Computed values

Within r²SCAN+rVV10, CsBS2 (C2/c) is found to have a V/N of 25 Å³ per atom.